r2SCAN+rVV10 with HSE06 band edges gives Rh(111) on Sr-ended SrZrO3(101) (orthorhombic perovskite structure) an n-type SBH of 2.26 eV. r2SCAN with HSE06 band edges gives the Si(110)–PtSi interface an n-type SBH of 0.709 eV and a p-type SBH of 0.410 eV. In experiments on PtSi on Si, the Schottky barrier for electrons is 0.89 eV ((001) face, laterally homogeneous, image-force corrected, I/V) and the Schottky barrier for holes is 0.2 eV (p-type, approximate value). r2SCAN+rVV10 with HSE06 band edges predicts that Fm-3m Au(111) on P21 Te2O5(001) (remark: this method failed a lab check: a barrier's change between two metals on one substrate) has an n-type SBH of 0.258 eV and a p-type SBH of 3.08 eV. r2SCAN+rVV10 with HSE06 band edges predicts that tetragonal CuGaS2(110) with a rutile-type IrO2(100) overlayer (remark: this method failed a lab check: a barrier's change between two metals on one substrate) has an n-type SBH of 1.32 eV and a p-type SBH of 0.864 eV. r2SCAN+rVV10 with HSE06 band edges gives trigonal AlPO4(10-10) with a face-centered cubic Au(110) overlayer, coincidence cell 2 (remark: this method failed a lab check: a barrier's change between two metals on one substrate) an n-type SBH of 1.48 eV and a p-type SBH of 6.37 eV. r2SCAN+rVV10 with HSE06 band edges gives hexagonal Ba4Ta2O9(10-12) with a face-centered cubic Al(100) overlayer, coincidence cell 2 (remark: this method failed a lab check: a barrier's change between two metals on one substrate) an n-type SBH of 1.71 eV and a p-type SBH of 3.89 eV. r2SCAN+rVV10 with HSE06 band edges gives tetragonal AgGaSe2(101) with a hexagonal Zn(0001) overlayer (remark: this method failed a lab check: a barrier's change between two metals on one substrate) an n-type SBH of 0.255 eV and a p-type SBH of 1.13 eV. r2SCAN+rVV10 with HSE06 band edges gives mullite-type Bi2Al4O9(010) with a hexagonal Ru(0001) overlayer (remark: this method failed a lab check: a barrier's change between two metals on one substrate) an n-type SBH of 0.757 eV and a p-type SBH of 3.10 eV. r2SCAN+rVV10 with HSE06 band edges predicts that In(101) on In2O3(01−12) (corundum structure) has an n-type SBH of -0.236 eV. r2SCAN+rVV10 with HSE06 band edges predicts that the Cr(110)/monolayer HfSe2 contact (remark: the sheet didn't stay whole; this method failed a lab check: a barrier's change between two contacts, against spectra) has an n-type SBH of 0.516 eV and a p-type SBH of 0.620 eV. r2SCAN+rVV10 with HSE06 band edges gives cubic CdSe(110) with an orthorhombic Ti3B4(001) overlayer (remark: this method failed a lab check: a barrier's change between two metals on one substrate) an n-type SBH of -0.277 eV and a p-type SBH of 1.67 eV. r2SCAN+rVV10 with HSE06 band edges gives tetragonal PdS(100) with a B1 LaBi(100) overlayer (remark: this method failed a lab check: a barrier's change between two metals on one substrate) an n-type SBH of -0.246 eV and a p-type SBH of 1.13 eV. r2SCAN+rVV10 with HSE06 band edges gives t-HfO2(101) with a full-Heusler Co2FeAl(111) overlayer (remark: this method failed a lab check: a barrier's change between two metals on one substrate) an n-type SBH of 2.45 eV and a p-type SBH of 3.86 eV. r2SCAN+rVV10 with HSE06 band edges gives P63/mmc C(0001) on I4/mmm KrF2(112) (remark: this method failed a lab check: a barrier's change between two metals on one substrate) an n-type SBH of 0.518 eV and a p-type SBH of 4.13 eV. r2SCAN+rVV10 with HSE06 band edges predicts that hexagonal MnTe(10-12) with a hexagonal Ta2AlC(0001) overlayer, coincidence cell 2 (remark: this method failed a lab check: a barrier's change between two metals on one substrate) has an n-type SBH of 0.331 eV and a p-type SBH of 0.734 eV. r2SCAN+rVV10 with HSE06 band edges gives wurtzite-stannite Cu2HgSiS4(010) with a hexagonal Ru7B3(0001) overlayer (remark: this method failed a lab check: a barrier's change between two metals on one substrate) an n-type SBH of 0.582 eV and a p-type SBH of 1.06 eV. r2SCAN+rVV10 with HSE06 band edges predicts that the ZrN(100)/monolayer WSi2N4 contact (remark: this method failed a lab check: a barrier's change between two contacts, against spectra) has an n-type SBH of 0.00792 eV and a p-type SBH of 2.69 eV. r2SCAN+rVV10 with HSE06 band edges predicts that the Ru(0001)/monolayer SnS2 contact (remark: the sheet didn't stay whole; this method failed a lab check: a barrier's change between two contacts, against spectra) has an n-type SBH of 0.891 eV and a p-type SBH of 1.57 eV. r2SCAN with HSE06 band edges gives the ZnSe(001)–Dy interface (remark: this method failed a lab check: a barrier's change between two contacts on one III–V crystal; this method failed a lab check: a barrier's change between two nitrides or other such compounds on Si or Ge; 4f levels left out) an n-type SBH of 0.329 eV and a p-type SBH of 1.96 eV. r2SCAN+rVV10 with HSE06 band edges predicts that Rh(001)/Y2O3(110) has an n-type SBH of 2.59 eV. r2SCAN+rVV10 with HSE06 band edges predicts that P42/mnm MoO2(100) on F-43m BeS(110) (remark: this method failed a lab check: a barrier's change between two metals on one substrate) has an n-type SBH of 2.72 eV and a p-type SBH of 1.35 eV. r2SCAN+rVV10 with HSE06 band edges gives rhombohedral KBrO3(11-20) with a 3C-Ag(111) overlayer (remark: this method failed a lab check: a barrier's change between two metals on one substrate) an n-type SBH of 1.27 eV and a p-type SBH of 3.51 eV. r2SCAN+rVV10 with HSE06 band edges gives Rh(001)/LiGaO2(010) an n-type SBH of 1.75 eV. r2SCAN with HSE06 band edges predicts that the Si(110)–Cu interface has an n-type SBH of 0.441 eV and a p-type SBH of 0.678 eV. When Cu on Si is measured, the Schottky barrier for electrons is 0.6 eV (n-type, typical value) and the Schottky barrier for holes is 0.47 eV (p-type, from temperature variation of saturation current, J-V temperature dependence). r2SCAN with hybrid band edges predicts that amorphous Al0.8Ge0.2O1.6 deposited on GaN (remark: a learned potential made the glass; this method failed a lab check: barrier for electrons) has a conduction band lineup (Al0.8Ge0.2O1.6 measured from GaN) of 2.36 eV. r2SCAN+rVV10 with HSE06 band edges gives monoclinic Ga2Se3(010) with a fcc Cu(111) overlayer (remark: this method failed a lab check: a barrier's change between two metals on one substrate) an n-type SBH of 0.798 eV and a p-type SBH of 1.26 eV. r2SCAN with HSE06 band edges gives the InAlAs2(001)–Ba interface (remark: this method failed a lab check: a barrier's change between two contacts on one III–V crystal; this method failed a lab check: a barrier's change between two nitrides or other such compounds on Si or Ge) an n-type SBH of 0.460 eV and a p-type SBH of 0.900 eV. r2SCAN+rVV10 with HSE06 band edges predicts that trigonal BaMg2As2(0001) with a cubic Ca(111) overlayer (remark: this method failed a lab check: a barrier's change between two metals on one substrate) has an n-type SBH of 0.207 eV and a p-type SBH of 1.37 eV. r2SCAN+rVV10 with HSE06 band edges predicts that Co(0001)/polar orthorhombic hafnia-type HfO2(100) has an n-type SBH of 2.05 eV. r2SCAN+rVV10 with HSE06 band edges gives Im-3m Nb(110) on Pna21 BiInO3(100) (remark: this method failed a lab check: a barrier's change between two metals on one substrate) an n-type SBH of 1.61 eV and a p-type SBH of 2.23 eV. r2SCAN+rVV10 with HSE06 band edges predicts that cubic AlAs(110) with a cubic RuAl(110) overlayer (remark: this method failed a lab check: a barrier's change between two metals on one substrate) has an n-type SBH of 0.792 eV and a p-type SBH of 1.19 eV. r2SCAN+rVV10 with HSE06 band edges predicts that anti-K2NiF4-type Ca4Bi2O(001) with a hexagonal Mg(0001) overlayer (remark: this method failed a lab check: a barrier's change between two metals on one substrate) has an n-type SBH of 0.452 eV and a p-type SBH of 0.471 eV.